Computed values

A vacancy on the O sublattice complexed with a Hf-on-Y substitution in cubic Y₂O₃ (lowest-energy configuration for each charge state) was studied in HSEsol (remark: not checked against measurements), where its Ω_rel at q = 0 equals -4.5 Å³. An O self-interstitial complexed with a La-on-Al substitution in α-Al₂O₃ (lowest-energy configuration for each charge state) was studied in DD-r2SCAN (remark: not checked against measurements), where its Ω_rel at q = 0 equals 26.4 Å³, its rate of change of formation energy with (001) in-plane biaxial tensile strain at charge 0 equals -933 meV/%, its rate of change of the formation energy with uniaxial-stress tensile strain along [100], q = 0, lowest value over orientations equals -384 meV/% and its rate of change of the formation energy with uniaxial-stress tensile strain along [100], q = 0, highest value over orientations equals -274 meV/%. Within r2SCAN, a silicon–oxygen divacancy in sinoite (Si₂N₂O) (lowest-energy configuration for each charge state) (remark: not checked against measurements) is found to have a relaxation volume at charge -1, Fermi level at the top of the valence band of 6.7 Å³ and a relaxation volume for q = -1, E_F at the CBM of -3.9 Å³. A vacancy on the B sublattice complexed with a Be-on-B substitution in c-BN (lowest-energy configuration for each charge state) was studied in r2SCAN (remark: the pair may not be bound; not checked against measurements), where its relaxation volume at charge -1, Fermi level at the top of the valence band equals 4.1 Å³, its relaxation volume for q = -1, E_F at the CBM equals 3.6 Å³, its lowest (most negative or least positive) strain derivative of the formation energy among defect orientations, (001) biaxial tension, charge state -1, Fermi level at the valence band maximum equals -170 meV/%, its maximum dE_f/dε over defect orientations for biaxial tensile strain in the (001) plane, q = -1, E_F at the VBM equals -136 meV/%, its rate of change of the formation energy with uniaxial-stress tensile strain along [110], q = -1, Fermi energy at the valence band edge, lowest value over orientations equals -86 meV/% and its maximum strain derivative of the defect formation energy over orientations, uniaxial tension along [110], charge state -1, Fermi level at the VBM equals -51 meV/%.